Q: What does PBEsol+DMFT give for MnGa2BiO8 [Cmmm]?
A: The largest lasting moment of a d shell in the paramagnet is 2.327 μB and the largest instantaneous moment of a d shell is 2.734 μB.

Q: What does DFT-PBEsol give for La2RuTiO6 [P4/mmm] (remark: without LO-TO splitting)?
A: The top optical phonon is 783 cm-1.

Task: estimate the DFT-r2SCAN result for cubic perovskite BaNbO3 [Pm-3m] (under biaxial strain of -1% in the (110) plane).
Answer: density of states within about 0.2 eV of the Fermi level 0.248 states/eV per atom, energy relative to the unstrained cell 2.994 meV/atom and mean in-plane stress, positive in tension -3.343 GPa

Task: estimate the DFT-PBEsol result for La2PdAs2 [P6_3/mmc] (P = 0.5 GPa).
Answer: density of states within about 0.2 eV of the Fermi level 0.232 states/eV per atom

Q: What does DFT-HSE06 give for CsNa2TaSe3S [Cm]?
A: The energy of formation is -1.21 eV/atom.

Task: estimate the r²SCAN+rVV10 result for AuSnBi [P-43m] (remark: doubtful).
Answer: density of states within about 0.4 eV of the Fermi level 0.482 states/eV per atom

Task: estimate the AM05 result for CaGaPb [P6_3/mmc] (remark: doubtful: it includes the strain energy of another functional's geometry).
Answer: energy of formation -0.43 eV/atom

Task: estimate the DFT-r2SCAN result for Pb2LaBiO6 [C2/m].
Answer: computed smallest direct gap 2.078 eV

Task: estimate the SevenNet-0 (machine-learned potential) result for MnFe5Pt6 [Cmmm] (remark: not the ground state).
Answer: energy of formation -0.16 eV/atom

Q: What does DFT-PBEsol give for Hf4AuCu2Ga [R-3m] (remark: without LO-TO splitting)?
A: The top optical phonon is 200 cm-1.

Q: What does DFT-r2SCAN give for Rh4AuIn3 [P4/mmm]?
A: The volume is 16.3 Å³/atom.

Task: estimate the PBEsol+DMFT result for Ni2PdSn2 [P3m1].
Answer: largest lasting moment of a d shell in the paramagnet 0.081 μB, largest instantaneous moment of a d shell 0.981 μB and mass enhancement of the quasiparticles 1.261

Q: What does SevenNet-l3i5 (machine-learned potential) give for Ge4SSe2Te [P2/m]?
A: The shear modulus (Hill average) is 31.47 GPa, the Young's modulus (Hill average) is 78.81 GPa, the Poisson's ratio (Hill average) is 0.252, the longitudinal speed of sound in a polycrystal is 4.184 km/s, the transverse speed of sound in a polycrystal is 2.408 km/s and the elastic Debye temperature is 278.9 K.

Q: What does DFT-PBEsol give for SrPdBr6 [R-3]?
A: The computed band gap is 0.83 eV.

Q: What does DFT-PBEsol give for LaIrAs [I4_1md] (ε_[100] = -3%, uniaxial)?
A: The computed band gap is 0.00 eV.
When unstrained LaIrAs (I41md) is measured, the band gap is 0 eV (a metal, no gap).

Q: What does HLE17 give for ordered Cd0.25Mg0.75O [Pmm2]?
A: The onset of strong absorption (10 per μm) is 3.860 eV, the reflectance at 589 nm is 7.364 %, the refractive index at 589 nm is 1.745, the extinction coefficient at 589 nm is 0.000, the refractive index at 193 nm is 1.724 and the extinction coefficient at 193 nm is 0.307.

Task: estimate the PBEsol+DMFT result for Sr2HfNbS6 [P4/mmm].
Answer: largest lasting moment of a d shell in the paramagnet 0.266 μB, largest instantaneous moment of a d shell 1.700 μB and mass enhancement of the quasiparticles 1.175

Q: What does rVV10 give for C6H2F4O2 [P2_1/c] (P = 3 GPa)?
A: The volume is 9.2 Å³/atom.

Task: estimate the DFT-PBEsol result for CaAgSn2 [P4/nmm].
Answer: computed band gap 0.00 eV

Q: What does MACE-MPA-0 (machine-learned potential) give for TaCoNiAl5 [Pmm2]?
A: The lowest optical phonon at the zone centre (negative if imaginary) is 106.3 cm⁻¹.

Task: estimate the DFT-PBEsol result for LuGaO3 [Pm-3m] (remark: without LO-TO splitting).
Answer: top optical phonon 758 cm-1

Q: What does DFT-PBEsol give for MnCoB2 [Pmc2_1] (P = 6 GPa)?
A: The lattice constant a is 2.981 Å, the lattice constant b is 3.931 Å, the lattice constant c is 5.235 Å, the density is 7.335 g/cm³, the mean distance to the nearest neighbour is 1.946 Å and the shortest distance from Co to its first shell of neighbours is 2.074 Å.

Task: estimate the SevenNet-0+D3(BJ) (machine-learned potential) result for BaPbBr [R-3m] (remark: without LO-TO splitting).
Answer: top optical phonon 118 cm-1

Q: What does DFT-HSE06 give for half-Heusler ErNiSb [F-43m] (+1% biaxial strain in the (110) plane)?
A: The largest spin moment on one atom is 3.018 μB, the energy relative to the unstrained cell is 2.561 meV/atom and the mean in-plane stress, positive in tension is 1.944 GPa.